Simulation summary

With r²SCAN+D3(BJ), we obtain for Zr2Ta2SeSTe6 (#156) (superlattice with 2/2 periodicity) a theoretical bandgap of 0.00 eV.
Calculations on LiCuSiS3 (#1) (superlattice with 1/1 periodicity) with SevenNet-0 (machine-learned potential) yield a Debye temperature from elastic constants of 324.3 K.
Calculations on Ta8MnFeP2 (#89) (superlattice with 1/1 periodicity) with PBEsol+DMFT yield a max. long-lived d moment (PM state) of 0.573 Bohr magnetons, a largest instantaneous d-shell magnetic moment of 2.000 Bohr magnetons and a quasiparticle mass enhancement of 1.194.
With HSE06+D3(BJ), we obtain for ordered Ta0.5Nb0.5S2 (#156) (superlattice with 2/2 periodicity) an E_form of -1.27 eV atom⁻¹.
Calculations on Sr2Mg4CuAu (#12) (superlattice with 2/2 periodicity) with BEEF-vdW yield an electronic density of states near the Fermi level (within about 0.4 eV) of 0.563 states/eV per atom.
Calculations on ordered Cd0.5Hg0.5Se (#115) (superlattice with 2/2 periodicity) with DFT (r2SCAN) yield an atomic volume of 29.3 A^3/atom.
With evGW@r²SCAN, we obtain for tin diselenide (SnSe2) (#122) a theoretical bandgap of 2.76 eV. In the lab, SnSe2 (phase not stated) shows a band gap of 1.0 eV (single crystal, indirect).
With optB88-vdW, we obtain for Fe2CoPt (#187) a theoretical bandgap of 0.00 eV.
Calculations on SnTeSe (#164) (superlattice with 4/4 periodicity) with HSE06+D3(BJ) yield a theoretical bandgap of 0.00 eV.
Calculations on BaSrMg4Cu2In2 (#99) (superlattice with 2/2 periodicity) with vdW-DF2 yield an electronic density of states near the Fermi level (within about 0.4 eV) of 0.667 states/eV per atom.
With HISS, we obtain for Pb5SnS6 (#123) a theoretical bandgap of 0.51 eV.
Calculations on CaCuBi (#216) with PET-OMAD-S (machine-learned potential) yield an E_form of -0.50 eV atom⁻¹.
With DFT-PBEsol, we obtain for CaPd2GeSi (#129) an E_form of -0.77 eV atom⁻¹.
With revTPSS, we obtain for Zr3Cd (#223) an electronic density of states near the Fermi level (within about 0.4 eV) of 1.008 states/eV per atom.
With MACE-MPA-0 (machine-learned potential), we obtain for MgNbFeCo (#129) (superlattice with 1/1 periodicity) a G_VRH of 82.26 GPa, a VRH Young's modulus of 211.9 GPa, a Hill-averaged Poisson ratio of 0.288, a longitudinal sound speed in the polycrystalline material of 6.315 km/s, a shear sound speed (polycrystalline) of 3.446 km/s and a Debye temperature from elastic constants of 475.9 K.
Calculations on ScSF (#129) with DFT-PBEsol yield a hole effective mass m_h* harmonically averaged over directions of 0.495 m0.
With MN12-SX, we obtain for PdNiSi (#129) an electronic density of states near the Fermi level (within about 0.4 eV) of 0.113 states/eV per atom.
With DFT (r2SCAN), we obtain for Ba2AgIrS4 (#12) (superlattice with 1/1 periodicity) an average nearest-neighbor distance around Ir (CN = 4) of 2.354 Å and an average nearest-neighbor distance around Ag (CN = 4) of 2.525 Å.
Calculations on ordered ZrSi0.5Ge0.5 (#14) (superlattice with 2/2 periodicity) with MS-PBEl (remark: doubtful: it includes the strain energy of another functional's geometry) yield an E_form of -0.90 eV atom⁻¹.
Calculations on ordered Mg0.5Zn0.5O (#156) (superlattice with 3/3 periodicity) with DFT (r2SCAN) yield a bulk modulus B_0 of 137 GPa.
With DFT (r2SCAN), we obtain for Ta2Zr2In2AlGa (#99) (superlattice with 1/1 periodicity) an atomic volume of 19.0 A^3/atom.
With M11-L, we obtain for MgCoPtSi2 (#12) (superlattice with 1/1 periodicity) a theoretical bandgap of 0.00 eV.
With hybrid DFT (HSE06), we obtain for 3R-silver indium oxide a m_e* of 0.32 m0.
Calculations on dinickel boride (Ni2B) (#194) with DFT (r2SCAN) yield a lattice parameter along the a axis of 2.576 Å, a lattice constant c of 9.488 Å, a mass density of 7.811 g/cc, a mean NN distance of 1.999 Å and an average nearest-neighbor distance around B (CN = 6) of 1.999 Å. In the lab, Ni2B (tetragonal, I4/mcm) shows a density of 8.05 g/cm³ (theoretical density from lattice).